AgAl2RuTi2 [P-6m2] by SCAN+rVV10 => mean atomic volume 15 Å³/atom